DFT results

tetragonal SnIr₂O₆ (P4₂/mnm) / r2SCAN+rVV10 / volume 11.1 Å³ per atom
MgMn2ZnGe2 (P4mm) / r²SCAN / formation energy -0.17 eV per atom
rhombohedral NiHfS₃ (R3̄) / r2SCAN+rVV10 / magnetic moment 0.00 μB per atom
monoclinic Ni₂Pd₇Te (C2/m) / GGA-PBEsol / formation energy -0.09 eV per atom